monoclinic Ga2Al2AsSb3 [C2, No. 5] / DFT-PBEsol (remark: doubtful) / electron band mass: 0.05 m₀
SiSe2 [P-3m1], +1.5% biaxial strain in the (0001) plane / rVV10 (remark: doubtful: the gap is so narrow that the bands may be inverted) / electron band mass: 0.29 m₀
orthorhombic MgGa2O4 [Cmce, No. 64] / DFT-PBEsol / electron band mass: 0.28 m₀
rhombohedral CdAs2S4 [R-3m, No. 166] / r²SCAN+D3(BJ) / electron band mass: 0.24 m₀
rhombohedral Sr2ScIn3O8 [R-3m, No. 166], on the lattice of Sr2In3GaO8 / DFT-PBEsol / electron band mass: 0.33 m₀
CaSn2Se3 [P-3m1] / rSCAN / electron band mass: 0.18 m₀
α-KrF2 [I4/mmm], at 1 GPa / rVV10 / electron band mass: 0.92 m₀
trigonal Mg2Be4Se3Te3 [P3m1, No. 156] / DFT (LDA) (remark: doubtful) / electron band mass: 0.38 m₀